Computed values

orthorhombic La2PdCoSi4 in Amm2 by PBE → volume 19.2 Å³ per atom